[PET-MAD-S 1.6 (machine-learned potential)] orthorhombic InCl (indium monochloride) in Cmcm, orthorhombic, (001) face, 11.2 Å thick layer: surface energy = 0.17 J/m^2
[GGA-PBEsol] trigonal YNaOS(11-20) surface in P3m1, trigonal, 4.2 Å thick layer: surface energy = 0.46 J/m^2
[GGA-PBEsol] ScZn2Te3H in P-6m2, (11-20) surface, 7.8 Å film: surface energy = 0.21 J/m^2
[r2SCAN meta-GGA] rhombohedral ordered Ga0.5Al0.5As(11-20) surface in R3m, rhombohedral, 6.0 Å thick layer: surface energy = 0.84 J/m^2